Computed values

Hf1 S2 Se2 W1 (P3m1), at a pressure of 2 GPa / PBE+D3(BJ) / cell parameter a 3.361 Å / c-axis lattice parameter 24.20 Å / calculated density 8.196 g/cm^3 / average distance from each atom to its closest neighbor 2.511 Å / minimum first-shell coordination distance d_min of Hf 2.493 Å / first-shell Hf bond distance (max.) 2.638 Å
YScSi2O7 (C2), +2% biaxial strain in the (010) plane / PET-OMAD-S+D3(BJ) (machine-learned potential) / strain energy 7.770 meV atom⁻¹ / average in-plane stress (tensile positive) 5.197 GPa
HfWSi (P3m1) / PET-OMat-S (machine-learned potential) / E_f 0.0 eV atom⁻¹
gallium bromide Ga4Br7 (R-3m) / DFT-PBEsol / volume 30 Å^3/atom